* hydroxylated wurtzite ZnO(0001), with 5.6 bridging OH per nm², ordered monolayer of the aminosilane C22H49NSi (O-H* + R-SiMe2(NMe2) → O-SiMe2R* + HNMe2, R = octadecyl): BEEF-vdW on rev-vdW-DF2 geometries (remark: this kind of calculation missed its lab check; the polar slab has an unscreened field) most favorable packing density by energy per molecule (2.22 or 2.77) 2.22 molecules/nm²
* (101) surface of α-cristobalite SiO2 with 4.9 Q³ silanols/nm², band of the symmetric C-H stretch of CH3 bonded to Si (3 modes per cell) at the reacting site before the step O-SiMe3* + MgCp2 → O-Mg(C5H5)* + Si(C5H5)Me3 (earlier: SiMe3(NMe2) binds at O-H and loses NMe2 as HNMe2), 1.6 nm² surface cell: DFT-PBEsol average bond length for the stretching mode 1.104 angstrom
* amorphous multicomponent oxide with In, Ga and Zn cations in a mole ratio of 3:1:1, In atom (bonded to 6 O; 3.50 Å from the defect) at an O vacancy holding two H (charge +2; as one H on metal and a hydroxyl; the missing O was bonded to 1 In and 2 Ga; nearest metals Ga at 1.9 Å, Ga at 2.2 Å, In at 2.8 Å, In at 3.4 Å and In at 3.5 Å): HSE06 on r²SCAN geometries (remark: such values missed their lab check, which had only other elements; a learned potential made the glass) nuclear quadrupole interaction constant C_Q(¹¹⁵In) 155 MHz
* SiH3CH3* → CH3* + SiH3* on Si-terminated TaSi2(10-12) with 3.9 N(CH3)2 nm⁻² preadsorbed, supercell area of 1.53 nm²: rev-vdW-DF2 (remark: this method missed its lab check on clean surfaces' barriers; the surface itself rearranges; the layer rearranges into a higher form than its reference, and a lower one may exist; only an estimate, as no saddle converged) reverse barrier height, Eb,rev, from products at infinite separation on the surface 2.29 eV
* 4H-SiC (P63mc), B on C's site next to Cl on C's site, 4H polytype, charge -1, spin 1/2, on the hexagonal site of C and the quasi-cubic site of C, about C1 symmetry: DD-PBE0 on HSE06 geometries integrated spin density summed over all B sites 0.00 electrons, integrated spin density summed over all C sites 0.31 electrons, integrated spin density summed over all Cl sites 0.02 electrons, integrated spin density summed over all Si sites 0.67 electrons
* amorphous In-Zn oxide (In:Zn = 1:2), In atom (bonded to 4 O and 1 H; to 5 O without the defect; 1.96 Å from the defect) at an O vacancy holding one H (charge +1; as H on metal; the missing O was bonded to 2 In and 2 Zn; nearest metals Zn at 1.9 Å, In at 2.3 Å, Zn at 2.6 Å, In at 2.7 Å and Zn at 3.1 Å): DFT-r2SCAN (remark: such values missed their lab check, which had only other elements; a learned potential made the glass; the sign means little, as η is near 1) nuclear quadrupole interaction constant C_Q(¹¹⁵In) 270 MHz, quadrupole asymmetry parameter η 0.92
* otherwise clean GaN(10-10) at ε∥ = +1.5%, reaction NH3(g) + CH3* → NH2* + CH4(g) (exchange with a surface group; the molecule's H atom bonds to the surface group's C atom, and the rest of the molecule stays on the surface) at a surface Ga atom, neighbouring N capped by H, 1.35 nm² simulation cell: RPBE//r²SCAN+rVV10 (remark: not checked against measurements) adsorption energy before reaction (negative if bound) -0.96 eV, reaction energy ΔE, separated reactants → separated products -0.36 eV, ΔE_rxn from the separated reactants to the adsorbed products, prior to desorption 0.26 eV
* interstitial H in amorphous In-Ga-Zn oxide (In:Ga:Zn = 2:3:1), mean over 3 sites with 2 In + 1 Zn around the hydroxyl's O: DFT-HSE06 (remark: a learned potential made the glass; not checked against measurements) Ea,min (single proton hop to another O, q = +1) 0.67 eV
* HCOOH(ads) → HCOO(ads) + H(ads) on Me-amd-precovered (2.5 nm⁻²) Rh(111), 1.57 nm² cell, Me-amd: N,N'-dimethylacetamidinate: harmonic transition-state theory on r²SCAN+rVV10//rev-vdW-DF2 (remark: the same calculation in rev-vdW-DF2 missed its lab check on clean surfaces' barriers; any barrier to entering the layer is left out; the slab's lower magnetic state isn't used) log10(sr) at 300 °C, with sr the reactive sticking coefficient without blocking by the layer 0.0
* Ru(0001) slab with H adatoms in threefold fcc sites at full monolayer coverage, surface Ru atom (bonded to 4 H and 9 Ru, and to Si of the adsorbate; 0.3 Å above the adsorbate-free surface's top heavy atom; one of 2 alike) beside intact adsorbed SiH2(NEt2)2, surface coverage 0.63 nm⁻²: r²SCAN+rVV10 (remark: at best metastable, as a reacted form is lower) shortest Ru–H bond length 1.67 angstrom, largest bonded Ru–H distance 1.94 angstrom, d_min(Ru–Ru) 2.71 angstrom, maximum bond distance r_max(Ru–Ru) 2.87 angstrom, surface–adsorbate Ru–Si bond length 2.39 angstrom
* SiH3N(CH3)2 on tetragonal MoSi2(112), Si-terminated, precovered with C6H6 (1.8 nm⁻²), supercell area of 1.65 nm²: r²SCAN+rVV10//rev-vdW-DF2 (remark: the same calculation in rev-vdW-DF2 missed its lab check on clean surfaces; an adsorbed state may be short-lived) adsorption energy (negative values indicate binding) -0.87 eV
* attack of aqueous HF2⁻ on the SiGeSn cluster model Si(SiH3)(SnH3)(OH)-SiH3 with cleavage of the Si–Si bond, with 3 extra explicit water molecules and 1 M etchant, via an associative route: ωB97M-V/SMD//B3LYP-D4 (remark: this method missed its lab check) Gibbs free energy at 25 °C of adduct intermediate Int1 referenced to the infinitely separated reactants 20.9 kJ/mol, Gibbs free energy of the second intermediate (bond cleaved, new group on the central atom) relative to the separated reactants at 25 °C 66.6 kJ/mol, TS3 free energy referenced to the free reactants (H transfer, 25 °C) 70.1 kJ/mol
* S-decorated O vacancy close to the interface of HfO2 on Si(001), 0.3 Å into amorphous HfO2 from interface 1, the upper Si(001) face against HfO2: DFT-HSE06 (remark: one site in one model; the defect moves or rebonds away from this site; a nearby site is lower; includes a wider rearrangement of the stack; not checked against measurements) S binding energy with respect to the isolated atom, Fermi energy at the valence-band edge of Si (positive if binding is favourable) 5.76 eV, sulfur binding energy referenced to the free atom for a Fermi level in the middle of the silicon band gap (positive when bound) 4.63 eV
* attack of OH⁻ on SiF3-OHf(OH)3 (a cluster representing hafnium silicate) that breaks the Si–O bond in water, with 3 extra explicit water molecules and 1 M etchant, via an associative route: r²SCAN-D4/SMD//B3LYP-D4 (remark: this method missed its lab check; includes the metal's uptake of water; the metal may hold too few waters; forms with a further bridge, which can be much lower, were left out) G(INT3, adduct) − G(separated reactants) at 25 °C -89.5 kJ/mol, relative Gibbs energy of TS4 (Si-O bond breaking, 25 °C, separated reactants set to zero) -56.7 kJ/mol, Gibbs energy ΔG of the post-reactive complex relative to the reactants at infinite separation (25 °C) -85.5 kJ/mol
* hexagonal lanthanum oxide (P-3m1), defect pair of a vacant La site and a substitutional Y impurity at the La site (Va_La–Y_La), charge -3, atom: O with 1 Y at 2.19 Å and 2 La at 2.28 Å, 2.2 Å from the defect: DFT-r2SCAN ground-state Bader charge of O -1.35 e, O Bader charge variation ΔQ with respect to the perfect lattice 0.01 e
* bare NiAl(110), ordered monolayer of the amine C18H39N (R-NH2 → RNH2*, R = octadecyl), 3.46 molecules per nm², 2 per cell: rev-vdW-DF2 (remark: not checked against measurements) grafting energy per molecule from the vapour onto the ungrafted surface (favourable when negative) -2.24 eV, monolayer formation energy per unit area from the uncoated surface and the gas (negative if favourable) -7.8 eV/nm², work function of the bare surface 4.91 eV